Simulation summary

At the PBEsol level, Pb5C3Ge2 (P3m1) shows a ΔEf of 1.14 eV/atom.